Compound & Symmetry & Case & Method & Average volume per atom [A^3/atom] \\
\hline
Mg6Zr2NbPb3 & C2/m & - & r²SCAN & 21.4 \\
AlB4N5 & I-4 & under 6 GPa & BEEF-vdW & 6.7 \\
AlZr2Sn & I4/mmm & - & r2SCAN+SOC & 20.6 \\
CrMoNi8 & P4/m & - & r²SCAN & 10.9 \\
HfTi4Mn & C2/m & -1.2% biaxial strain in the (001) plane & PBEsol & 15.9 \\
NbVO5 & P4/nmm & under 6 GPa & HSE06 & 12.7 \\
AuAlSe2 & P-4m2 & - & rev-vdW-DF2 & 22.9 \\
In4NAs2Sb & I-4 & - & PBEsol & 25.7 \\
YPSe4 & P-1 & at 1 GPa & MACE-MPA-0+D3(BJ) (machine-learned potential) & 24.6 \\
Zn4S2SeTe & R3m & - & MACE-MPA-0 (machine-learned potential) & 19.0 \\
delafossite PdCoO2 & R-3m & +0.75% [1-100] uniaxial strain & PBEsol & 10.1 \\
NaAcPb2Se4 & I4/mmm & - & r2SCAN+rVV10 & 29.4 \\